Computed values

Mg3CuO4 in Pm-3m (-1% biaxial strain in the (001) plane) was studied in DFT-PBEsol, where its computed bandgap equals 0.00 eV.